Relaxed structures from a DFT study of the gas-phase abstraction Si(CH3)3(N(CH3)2) + F → Si(CH2)(CH3)2(N(CH3)2) + HF

They can include metastable forms and fragments. Learned potentials proposed many of the starting structures.

The products' complex (5 C, 1 F, 15 H, 1 N and 1 Si atoms, doublet), relaxed in ωB97X-D3(BJ):
23
pbc="F F F"
C 1.194 -1.34 0.938
H 1.688 -0.568 1.545
H 1.876 -1.634 0.118
H 1.035 -2.22 1.582
N -0.092 -0.847 0.442
C -0.819 -1.89 -0.287
H -1.027 -2.743 0.379
H -1.781 -1.494 -0.644
H -0.249 -2.263 -1.159
Si -0.084 0.746 -0.338
C -1.851 1.218 -0.562
H -2.575 1.122 0.255
H -2.244 1.654 -1.487
H -0.958 -0.535 1.743
C 0.795 1.921 0.813
H 1.876 1.721 0.87
H 0.665 2.955 0.456
H 0.368 1.855 1.826
C 0.78 0.67 -1.994
H 0.277 -0.025 -2.685
H 0.788 1.665 -2.468
H 1.828 0.346 -1.884
F -1.489 -0.315 2.541
